Crystal  Space group  Method  Shear modulus G [GPa]  E [GPa]  experimental value
hexagonal Ga1 Sn1 Sr1  #194  r2SCAN+rVV10  32  77  -
tetragonal Ge1 Pr1 Sc1  #139  r2SCAN  47  115  -
rhombohedral O12 U1 Y6  #148  r2SCAN  63  165  -
Sr2BeN2  I4/mmm  r2SCAN  31  81  -
B32 LiZn  -  PBEsol  30  75  -
monoclinic B16 Pt15 Ru1  #8  r2SCAN  53  147  -
V15SbP64  C2  r2SCAN  61  147  -
rhombohedral Hf5 In2 N3  #166  r2SCAN  107  266  -
Zn3Ni3(AsO4)4  P21/c  r2SCAN+U  38  97  -
RhSi  Pnma  r2SCAN  105  270  -
LaAl11  I41/amd  r2SCAN  29  77  -
tetragonal Be1 Cd4 Te5  #82  r2SCAN+rVV10  17  46  -
orthorhombic Bi3 Br4 La1 O4  #38  r2SCAN+rVV10  28  69  -
cubic O12 Sr1 W4  #229  PBEsol  133  337  -
orthorhombic Al1 Pt2  #51  r2SCAN  95  249  -
tetragonal Al1 Ni1 Ti2  #139  r2SCAN  67  173  -
tetragonal Co2 Si2 Tm1  #139  r2SCAN  111  272  -
Zr4Ni3Ir  Pmm2  r2SCAN  38  107  -
Bi4SeS5  R-3m  r2SCAN+rVV10  21  53  -
hexagonal Pd1 Tl1  #194  r2SCAN  21  59  -
orthorhombic B2 Mg3 O8 Ti1  #26  r2SCAN+rVV10  74  190  -
Cu8Al15RhO32  C2/m  r2SCAN+U  94  244  -
monoclinic Ba1 S4 Sn3  #6  r2SCAN+rVV10  23  57  -
HgMnCl4  R-3m  r2SCAN+rVV10  9  24  -
tetragonal Ca1 La2 S4  #122  r2SCAN  35  90  Ca1 La2 S4 (phase not stated): Young's modulus 96 GPa (described as glass-ceramic)
monoclinic Li1 O8 Sb3  #14  r2SCAN  90  226  -
Rh5Pt2  I4/mmm  r2SCAN  127  330  -
K6Si2O7  P21/c  r2SCAN  23  60  -
tetragonal Ag1 Ga1 S3 Zn1  #122  r2SCAN+rVV10  25  67  -
orthorhombic Cu3 La3 Pd1  #63  r2SCAN  14  40  -
LiCr(PO4)F  P-1  r2SCAN+U  60  149  -
monoclinic Ag1 Cu8 O24 Sr15  #5  r2SCAN+U  56  144  -